DFT results

| Crystal | System | Functional | Remark | Result |
|---|---|---|---|---|
| Si-N bond scission by aqueous HCl in Si(OH)3-NHSiH3 (a model cluster for Si3N4) | 3 further explicit waters, etchant at 1 mol/L, its parts already together, an alternative to the lowest path found, direct path with no adduct | r²SCAN-D4/SMD//B3LYP-D4 | this method missed its lab check; ωB97M-V's Si-N barriers are far below those from measured etch rates | Gibbs energy barrier at 25 °C (largest rise from the reactants or any minimum reached first) 52.9 kJ/mol |
| aqueous cleavage of the Hf-O bond of Hf(OH)3-OTi(OH)3 (a cluster model of doped or mixed HfO2) by F⁻ | 3 further explicit waters, etchant at 1 mol/L, a path on which the metal first binds the new group | ωB97M-V/SMD//B3LYP-D4 | this method missed its lab check; the metal has fewer neighbors than in many solids, so may react far more easily than its film; the metal may hold too few waters; ωB97M-V's barriers on metals are below measured ones; forms with a further bridge, which can be much lower, were left out | Gibbs energy barrier at 25 °C (largest rise from the reactants or any minimum reached first) 63.4 kJ/mol; log10 of the Eyring rate per bond in s⁻¹ (25 °C, 1 mol/L of etchant) 1.7 |
| aqueous cleavage of the Si-H bond of Si(SiH3)(CH3)(OH)-H (a cluster model of silicon with carbon) by HF | 3 further explicit waters, etchant at 1 mol/L, associative path | ωB97M-V/SMD//B3LYP-D4 | this method missed its lab check | Gibbs energy barrier at 25 °C (largest rise from the reactants or any minimum reached first) 71.0 kJ/mol; log10 of the Eyring rate per bond in s⁻¹ (25 °C, 1 mol/L of etchant) 0.4; log10 of the second-order Eyring rate constant per bond in L mol⁻¹ s⁻¹ (25 °C, dilute limit) 0.4 |
| ethylenediamine-assisted hydrolysis of the Si–Si bond in the silicon cluster model Si(SiH3)2(OH)-SiH3 in aqueous solution | 3 further explicit waters, etchant at 1 mol/L, associative path | ωB97M-V/SMD//B3LYP-D4 | this method missed its lab check | Gibbs energy barrier at 25 °C (largest rise from the reactants or any minimum reached first) 44.7 kJ/mol; log10 of the Eyring rate per bond in s⁻¹ (25 °C, 1 mol/L of etchant) 5.0; log10 of the second-order Eyring rate constant per bond in L mol⁻¹ s⁻¹ (25 °C, dilute limit) 5.0 |
| aqueous cleavage of the Si-O bond of SiH2(SiH3)-OH (a cluster model of silicon) by HF with H3O⁺ | 3 further explicit waters, etchant at 1 mol/L, its parts already together, an alternative to the lowest path found, direct path with no adduct | PBE0-D3(BJ)/SMD//B3LYP-D4 | this method missed its lab check | Gibbs energy barrier at 25 °C (largest rise from the reactants or any minimum reached first) 56.9 kJ/mol |
| Si–C bond cleavage by HF in the low-k organosilicate cluster model Si(OH)F2-CH3 in aqueous solution | 3 further explicit waters, etchant at 1 mol/L, an alternative to the lowest path found, associative path | r²SCAN-D4/SMD//B3LYP-D4 | this method missed its lab check | Gibbs energy barrier at 25 °C (largest rise from the reactants or any minimum reached first) 129.5 kJ/mol |
| the aqueous cleavage of the Si-Si bond of SiH3-SiH3 (a cluster model of silicon) by HF | 3 further explicit waters, etchant at 1 mol/L, associative path | PBE0-D3(BJ)/SMD//B3LYP-D4 | this method missed its lab check | Gibbs energy barrier at 25 °C (largest rise from the reactants or any minimum reached first) 107.5 kJ/mol; log10 of the Eyring rate per bond in s⁻¹ (25 °C, 1 mol/L of etchant) -6.0 |
| scission of the Si-N bond of Si(NH2)2F-NHSiH3 (a Si3N4 model cluster) by OH⁻ in aqueous solution | 4 further explicit waters, etchant at 1 mol/L, an alternative to the lowest path found, associative path | ωB97M-V/C-PCM//B3LYP-D4 | this method missed its lab check; ωB97M-V's Si-N barriers are far below those from measured etch rates | Gibbs energy barrier at 25 °C (largest rise from the reactants or any minimum reached first) 58.7 kJ/mol |